Calculations on the (11-20) surface of PtNiAgAl3 (space group P3m1) (7.2 Å film) with HSE06 hybrid DFT (remark: doubtful: it includes the strain energy of another functional's geometry) yield a surface energy of 1.30 J/m^2.

With HISS, we obtain for a (110)-oriented Ag2GeTe3 surface (space group Cmc21, #36) (13.2 Å thick film) (remark: doubtful: it includes the strain energy of another functional's geometry) a surface energy of 0.22 J/m^2.

Calculations on a (100)-oriented NiCo5Ir surface (space group I4mm, #107) (3.8 Å thick film) with DFT (PBEsol) yield a surface energy of 2.83 J/m^2.

With EAM (force field), we obtain for the (001) surface of Pt6AuCu5 (space group Immm) (11.6 Å film) a surface energy of 2.36 J/m^2.

Calculations on the (010) surface of MoCr (space group Cmmm) (10.7 Å film) with PET-OMat-S (machine-learned potential) yield a surface energy of 2.71 J/m^2.

With N12, we obtain for a (110)-oriented GaPdY2 surface (space group P4/mmm, #123) (9.9 Å thick film) (remark: doubtful: it includes the strain energy of another functional's geometry) a surface energy of 1.22 J/m^2.

With DFT-LDA, we obtain for a (10-11)-oriented Zn2Pt3 surface (space group R-3m, #166) (9.7 Å thick film) (remark: doubtful: it includes the strain energy of another functional's geometry) a surface energy of 2.45 J/m^2.

Calculations on the (100) surface of KTlS (space group P21/m) (5.6 Å film) with DFT-LDA (remark: doubtful: it includes the strain energy of another functional's geometry) yield a surface energy of 0.25 J/m^2.

Calculations on the (11-20) surface of KBiSTe (space group R3m) (4.3 Å film) with SG4 (remark: doubtful: it includes the strain energy of another functional's geometry) yield a surface energy of 0.22 J/m^2.

Calculations on a (11-20)-oriented ZrSc2N2 surface (space group R-3m, #166) (9.6 Å thick film) with r²SCAN+SOC (remark: doubtful: it includes the strain energy of another functional's geometry) yield a surface energy of 2.16 J/m^2.

Calculations on the (100) surface of YPd7Si2 (space group I4/mmm) (4.0 Å film) with r2SCAN meta-GGA yield a surface energy of 1.60 J/m^2.

With HSEsol, we obtain for the (110) surface of Sc3BiTe2 (space group I4/mmm) (5.8 Å film) (remark: doubtful: it includes the strain energy of another functional's geometry) a surface energy of 0.40 J/m^2.

With r²SCAN+D3(BJ)-ATM, we obtain for a (001)-oriented copper(II) tantalate surface (space group P-1, #2) (5.9 Å thick film) (remark: not the ground state) a surface energy of 1.50 J/m^2.

With SevenNet-0 (machine-learned potential), we obtain for a (11-20)-oriented MoWCr2N4 surface (space group P-6m2, #187) (7.0 Å thick film) a surface energy of 1.34 J/m^2.

With PET-MAD-S 1.6+D3(BJ) (machine-learned potential), we obtain for a (11-20)-oriented B4P3As surface (space group P3m1, #156) (8.1 Å thick film) a surface energy of 1.94 J/m^2.

With r2SCAN meta-GGA, we obtain for a (10-10)-oriented AlCu5 surface (space group P-62m, #189) (3.8 Å thick film) a surface energy of 1.81 J/m^2.